Calculated properties

Calculations on interstitial germanium atom at a 30° Shockley partial dislocation in Si (Fd-3m) (Burgers vector 1/6⟨112⟩, line along ⟨110⟩, glide plane (111), core structure: glide set, with its core atoms paired along the line, one defect per 15.4 Å of line) with HSE06 on r2SCAN geometries (remark: not checked against measurements) yield a most stable charge state (at the core, Fermi level at mid-gap) of 0.00 e, a most stable charge state (in the bulk, Fermi level at mid-gap) of 2 e, a transition level above the bulk valence band (+1/0, at the core) of 0.57 eV and a transition level above the bulk valence band (+2/0, in the bulk) of 0.63 eV.
Calculations on a vacancy–S defect pair (V_N–S_N) in wurtzite GaN (charge +1, spin 1/2, about C1 symmetry, nucleus: Ga with 3 N at 1.93 to 1.98 Å, 3.09 Å from the atom with the most spin) with PBEsol on HSE06 geometries (remark: the isotropic part lacks core polarization) yield an isotropic ⁶⁹Ga hyperfine coupling a of 728 MHz and an axial ⁶⁹Ga hyperfine coupling b (A∥ = a + 2b) of 31.9 MHz.
With r2SCAN + one-dimensional multiphonon theory with HSE06 coupling, we obtain for interstitial H next to interstitial O in monoclinic HfO2 (P21/c) (net spin 0 μB at charge +1 and 1 μB at charge 0, in a metastable form at charge 0) (remark: one charge is never the lowest (negative U); from an extrapolated curve; other routes probably dominate; such values missed their lab check badly, and real capture can be far faster) a direct multiphonon capture cross-section at 300 K (electron capture at charge +1) of 2.1e-14 cm².
With HSE06 at r2SCAN's lattice, we obtain for La on Al's site next to interstitial O in α-Al2O3 (R-3c) (charge 0, C1 symmetry, local vibrational mode: the highest of 2, mainly a stretch of O-O) (remark: its lab check passed, but had no case like this) a harmonic wavenumber of 1154 cm-1.
Calculations on the reaction Ru(acac)3* → Ru(acac)2* + acac* on Al-terminated RuAl(100) precovered with 11.2 H per nm² (1.61 nm² cell, acac: acetylacetonate) with harmonic transition-state theory on rev-vdW-DF2 (remark: this method missed its lab check on clean surfaces' barriers; any barrier to entering the layer is left out; may be too fast, as any rise to the separated fragments isn't counted) yield a log10 of the reaction probability per collision from the gas (300 °C, if the layer doesn't block it) of 0.0.
Calculations on a Sn substitutional on Zn (Sn_Zn) in cubic ZnSe (spin magnetic moments of 0 and 1 μB in charge states +2 and +1, respectively) with HSE06 hybrid DFT (remark: such values missed their lab check) yield an emission width at 0 K (electron capture at charge +2) of 0.26 eV and an emission width at 0 K (hole capture at charge +1) of 0.24 eV.
With r2SCAN on HSE06 geometries, we obtain for an Al–Al defect pair (Al_Y–Al_Y) in cubic Y2O3 (charge -1, spin 1/2, on the Y site with 6 O at a mean 2.28 Å and the Y site with 6 O at a mean 2.28 Å, about C1 symmetry, nucleus: O with 1 Al at 1.86 Å and 3 Y at 2.37 to 2.40 Å, 2.4 Å from the atom with the most spin) a quadrupole coupling eQVzz/h of ¹⁷O of -2.04 MHz and a net spin on the atom (in its Voronoi cell) of 0.047 electrons.
With HSE06 (partly with r2SCAN force constants) + T-matrix and Boltzmann transport, we obtain for a N substitutional on O (N_O) in α-Ga2O3 (R-3c) (orientationally averaged, 1×10²⁰ cm⁻³ defects in the +5 charge state, N displaced on relaxation into an interstitial–vacancy-like pair, without phonon–carrier scattering) (remark: the same calculation in r2SCAN missed its lab check on dopants that give free carriers; the defect's scattering is probably a little low) a reduction of the lattice thermal conductivity at 300 K of 36 % and an added thermal resistivity at 300 K of 38 m K/kW.
Calculations on interstitial C in Zr (P63/mmc) (under 1 bar each of CH4 and H2, if no compound forms) with PBEsol on rescaled r2SCAN geometries (remark: the same calculation in r2SCAN missed its lab check on heats of solution; beyond the dilute limit, so only a formal value) yield a log10 of the solubility in C atoms per host atom (100 °C) of 15.9, a log10 of the solubility in C atoms per host atom (400 °C) of 11.2 and a log10 of the solubility in C atoms per host atom (800 °C) of 9.2.
With r2SCAN + T-matrix, we obtain for a Zn substitutional on Si (Zn_Si) in 4H-SiC (4H host, defect with net charge -2 on the hexagonal silicon lattice site) (remark: not checked against measurements; the defect's scattering is probably a little low; a charged defect's resonance can depend on the cell's size) a lowest resonant phonon-scattering frequency (sharp or broad, from the scattering phase shifts) of 5.5 THz.
With RPBE//rev-vdW-DF2, we obtain for the reaction Ir(cyclo[CH2CH2CHCHCH2CHCHCH])(Cp)* → Ir(Cp)* + cyclo[CH2CH2CHCHCH2CHCHCH]* on Ir(100) (remark: this method puts whole depositions too far uphill; an adsorbate's ring lies on the surface, and has nearly left its metal) a reaction energy (each species adsorbed separately) of -1.51 eV.
Calculations on an O atom (neighbours Ga at 1.86 Å (which has 4 O), Ga at 1.93 Å (4 O), Ga at 1.97 Å (4 O); 1.86 Å from the defect) at an O vacancy (charge +2; the missing O was bonded to 2 Ga and 1 Zn; nearest metals Ga at 2.0 Å, Ga at 2.4 Å, Zn at 2.7 Å, Ga at 3.5 Å and Ga at 3.7 Å) in amorphous Ga-Zn oxide (Ga:Zn = 1:1) with r2SCAN meta-GGA (remark: such values missed their lab check; a learned potential made the glass) yield a quadrupole coupling C_Q of ¹⁷O of 6.00 MHz and a field-gradient asymmetry η of 0.07.